Si(001)-2x1 with a chemisorbed H layer, band of the rock of SiH2 bonded to two Si (the higher in wavenumber of 2 such; one mode per cell) at the reacting site before the step H* + H* → H2(g) (with both atoms from the first of two neighbouring top atoms that aren't dimerised (SiH-H and SiH-H); each site atom also has an outer H), supercell cross-section 2.4 nm²
functional: PBEsol
remark: not checked against measurements; less sure, as it couples to atoms that were held
per-cell infrared absorption intensity for light polarized normal to the surface: 0.1 km/mol